Simulation summary

Au3InSn2 in I4/mmm was studied in r2SCAN, where its unscreened plasma frequency equals 8.97 eV, its vF,rms equals 12.9 ×10⁵ m/s, its ρλ equals 8.25 ×10⁻¹⁶ Ω m², its lowest plasma frequency ωp equals 8.91 eV, its largest principal value of ωp equals 9.10 eV and its ρ0λ along the best axis equals 8.22 ×10⁻¹⁶ Ω m². Within r2SCAN+U, monoclinic MnLiNa2F6 in P21/c is found to have an energy above the ground-state hull of 12 meV/atom and a density of 3.31 g/cc. Within r2SCAN+U, rhombohedral KNiC2O6 in R-3 is found to have an atomic volume of 12.2 A^3/atom. Within r2SCAN, cubic MgBa4Sb3O12 in Im-3m is found to have a η of the EFG at Sb of 0.00, a magnitude of CQ(Sb) of 250 MHz and a highest-frequency Sb NQR line of 74.9 MHz.